HSE06 at r2SCAN's lattice run on Si (silicon), fluorine interstitial paired with platinum on a lattice site (F_i–Pt_Si), charge -1, C1 but nearly Cs symmetry, local vibrational mode: the only one found about its light atoms, mainly a stretch of Si-F (remark: further local modes may be missing) finished: harmonic frequency calculated in the 64-atom host supercell with one k-point = 764 cm-1